Within r2SCAN meta-GGA, KAu(N3)4 (C2/c) is found to have a distance to the next valence band of 0.00 eV.
InLaFr2Cl6 (Fm-3m, No. 225) was studied in r2SCAN+rVV10, where its distance to the next valence band equals 2.50 eV.
ZrAg2Te3 (C2/m, No. 12) was studied in r2SCAN+rVV10, where its distance to the next valence band equals 0.05 eV.
SnFeMo (F-43m, No. 216) was studied in r2SCAN meta-GGA, where its distance to the next valence band equals 0.00 eV.
Within r2SCAN+rVV10, Ca2Rb3Br3Cl4 (Immm, No. 71) is found to have a distance to the next valence band of 0.10 eV.
Within r2SCAN+rVV10, TaCuLi2Se4 (P-42m, No. 111) is found to have a distance to the next valence band of 0.00 eV.
ordered Rb0.5K1.5SeO3 (P-3, No. 147) was studied in r2SCAN meta-GGA, where its distance to the next valence band equals 0.20 eV.
rubidium indium selenide (C2/c, No. 15) was studied in r2SCAN+rVV10, where its distance to the next valence band equals 0.00 eV.